Formula, System, Method, Remark, Result
the aqueous cleavage of the Si-O bond of Si(OSi(OH)3)2(OH)-OSi(OH)3 (a cluster model of SiO2) by water, "3 further explicit waters, in pure water, associative path", PBE0-D3(BJ)/SMD//B3LYP-D4, this method missed its lab check, Gibbs free energy of activation ΔG‡ at 25 °C for the greatest climb from the reactants or any previously reached minimum 88.4 kJ/mol; log10 of the reaction rate per bond in 1/s from the Eyring equation for pure water at 25 °C -2.7
aqueous cleavage of the Al-O bond of [Al(OH)3-OSi(OH)3]⁻ (a cluster model of a silicate of Al) by water, hydrolytic cleavage in neat water with 3 additional explicit waters, r2SCAN-D4/SMD//B3LYP-D4, "this method missed its lab check; the metal has fewer neighbors than in many solids, so may react far more easily than its film; the metal may hold too few waters; ωB97M-V's barriers on metals are below measured ones; forms with a further bridge, which can be much lower, were left out", Gibbs free energy of activation ΔG‡ at 25 °C for the greatest climb from the reactants or any previously reached minimum 54.9 kJ/mol; log10 of the reaction rate per bond in 1/s from the Eyring equation for pure water at 25 °C 3.2
aqueous Si-Si bond oxidation by H2O2 with added HF in the Si(SiH3)(OH)2-SiH3 cluster used to model silicon, "3 further explicit waters, etchant at 1 mol/L, its parts already together, an alternative to the lowest path found, multistep oxidation", LC-ωPBE-D3(BJ)/SMD//B3LYP-D4, this method missed its lab check, Gibbs free energy of activation ΔG‡ at 25 °C for the greatest climb from the reactants or any previously reached minimum 108.1 kJ/mol
"aqueous reaction Si(NH2)2F-NH2 + HF + H3O⁺ (Si–N cleavage, silicon nitride cluster model)", "1 M pre-complexed etchant, +3 explicit H2O, associative route, alternative to the lowest route found", DLPNO-CCSD(T)/CBS//B3LYP-D4 plus ωB97M-V/SMD solvation, this method missed its lab check; ωB97M-V's Si-N barriers are far below those from measured etch rates, Gibbs free energy of activation ΔG‡ at 25 °C for the greatest climb from the reactants or any previously reached minimum 51.4 kJ/mol
the aqueous cleavage of the Al-O bond of Al(OH)2(H2O)-OSi(OH)3 (a cluster model of a silicate of Al) by acetic acid, "3 further explicit waters, etchant at 1 mol/L, a path on which the metal first binds the new group", LC-ωPBE-D3(BJ)/SMD//B3LYP-D4, "this method missed its lab check; the metal has fewer neighbors than in many solids, so may react far more easily than its film; the metal may hold too few waters; ωB97M-V's barriers on metals are below measured ones; forms with a further bridge, which can be much lower, were left out", Gibbs energy of activation at 25 °C taken as the largest increase from the reactants or any preceding minimum on or off the reaction path 41.5 kJ/mol; per-bond log10 TST rate (rate in s⁻¹) for 1 M etchant at T = 25 °C 5.5
aqueous acid attack by H3O⁺ on cluster-modeled low-k organosilicate (SiF3-CH3) with hydrolytic Si-C bond rupture, "explicit solvation by 3 further H2O, 1 mol dm⁻³ etchant, by an associative mechanism", LC-ωPBE-D3(BJ)/SMD//B3LYP-D4, "this method missed its lab check; probably too high, as the hydronium must stay beside the bond", Gibbs free energy of activation ΔG‡ at 25 °C for the greatest climb from the reactants or any previously reached minimum 182.0 kJ/mol; per-bond log10 TST rate (rate in s⁻¹) for 1 M etchant at T = 25 °C -19.1
aqueous cleavage of the Sn-O bond of Sn(OH)3-OSn(OH)2CH3 (a cluster model of a tin-oxo resist) by HF with H3O⁺, "1 M pre-complexed etchant, +3 explicit H2O, new metal-ligand bond forms first", LC-ωPBE-D3(BJ)/SMD//B3LYP-D4, "this method missed its lab check; the metal has fewer neighbors than in many solids, so may react far more easily than its film; the metal may hold too few waters; ωB97M-V's barriers on metals are below measured ones; forms with a further bridge, which can be much lower, were left out", Gibbs free energy of activation ΔG‡ at 25 °C for the greatest climb from the reactants or any previously reached minimum 45.7 kJ/mol; log10 of the per-bond transition state theory rate in s⁻¹ at 25 °C with 1 M preformed etchant complex 4.8
"breaking of the Sc-O bond in a cluster model of Sc2O3, ScF2(H2O)-OSc(OH)2(H2O), by HF with H3O⁺ participation in the aqueous phase", "1 M pre-complexed etchant, +3 explicit H2O, new metal-ligand bond forms first", LC-ωPBE-D3(BJ)/SMD//B3LYP-D4, "this method missed its lab check; the metal has fewer neighbors than in many solids, so may react far more easily than its film; the metal may hold too few waters; ωB97M-V's barriers on metals are below measured ones; forms with a further bridge, which can be much lower, were left out", Gibbs free energy of activation ΔG‡ at 25 °C for the greatest climb from the reactants or any previously reached minimum 43.7 kJ/mol; log10 of the per-bond transition state theory rate in s⁻¹ at 25 °C with 1 M preformed etchant complex 5.1
Ge–Si bond-breaking reaction of the SiGe model cluster Ge(SiH3)(OH)2-SiH3 with HF and AcOH in water, "1 M pre-complexed etchant, +3 explicit H2O, associative route, alternative to the lowest route found", ωB97M-V/SMD//B3LYP-D4, "this method missed its lab check; rough, as a constrained structure stands in for a saddle; ωB97M-V's barriers for Ge and SiGe are far above those from measured etch rates", Gibbs free energy of activation ΔG‡ at 25 °C for the greatest climb from the reactants or any previously reached minimum 146.4 kJ/mol
Si-Si cleavage reaction between F⁻(aq) and the SiF3-SiH3 cluster model of silicon, "explicit solvation by 3 further H2O, 1 mol dm⁻³ etchant, by an associative mechanism", ωB97M-V/SMD//B3LYP-D4, this method missed its lab check, Gibbs free energy of activation ΔG‡ at 25 °C for the greatest climb from the reactants or any previously reached minimum 74.4 kJ/mol; per-bond log10 TST rate (rate in s⁻¹) for 1 M etchant at T = 25 °C -0.2; Eyring log(k2/M⁻¹ s⁻¹) per bond at 25 °C and infinite dilution 3.8
aqueous cleavage of the Si-N bond of Si(NH2)2(OH)-NHSiH3 (a cluster model of silicon nitride) by H2O2 (keeping its O-O bond), "3 extra explicit H2O, [etchant] = 1 M, associative alternative to the lowest pathway found", ωB97M-V/C-PCM//B3LYP-D4, this method missed its lab check; ωB97M-V's Si-N barriers are far below those from measured etch rates, Gibbs free energy of activation ΔG‡ at 25 °C for the greatest climb from the reactants or any previously reached minimum 80.6 kJ/mol
aqueous cleavage of the B-N bond of B(OH)2-NHBH2 (a cluster model of boron nitride) by acid hydrolysis with H3O⁺, "explicit solvation by 3 further H2O, 1 mol dm⁻³ etchant, by an associative mechanism", PBE0-D3(BJ)/SMD//B3LYP-D4, "this method missed its lab check; probably too high, as the hydronium must stay beside the bond", Gibbs free energy of activation ΔG‡ at 25 °C for the greatest climb from the reactants or any previously reached minimum 98.8 kJ/mol; per-bond log10 TST rate (rate in s⁻¹) for 1 M etchant at T = 25 °C -4.5